Computed values

Sr3Th3NpN8 (R-3m) | r2SCAN shifted to the HSE06 gap | ordinary refractive index at 589 nm: 2.76 | refractive index n_c at 589 nm: 2.44
GdTmAg2Te4 (Cmm2) | r2SCAN+rVV10 | valence-band separation E_v1 − E_v2 within the VBM spin channel: 0.19 eV
Rb2Tl2PbBr6 (C2/m, no. 12) | r2SCAN + SOC | valence-band spin splitting: 0.00 meV | coefficient α of the SOC-induced valence-band spin splitting: 0.00 eV Å | CB spin splitting: 0.00 meV | spin-splitting parameter α of the conduction band: 0.00 eV Å
PtSeS (P3m1) | r2SCAN+rVV10 | m_e*: 0.29 mₑ
YNi2GeSi (I4mm, no. 107) | r2SCAN meta-GGA | density of states at the Fermi level: 0.61 per eV per atom
Cu3FeSe4 (Pmn21, no. 31) | r2SCAN meta-GGA | E_form: -0.3 eV/atom
Fe7Ni3 (C2/m) | r2SCAN meta-GGA | elastic tensor component C44: 114 GPa | elastic tensor component C55: 100 GPa | elastic tensor component C66: 117 GPa | elastic tensor component C15: -18.7 GPa | elastic tensor component C25: -2.3 GPa | elastic tensor component C35: 14.6 GPa
CuAgZn2 (P4/mmm) | r2SCAN meta-GGA | theoretical band gap: 0.0 eV